Computed values

- CuReO4 [P2/c]: HSE computed minimum direct band gap 0.95 eV, computed energy gap including spin-orbit interaction 0.74 eV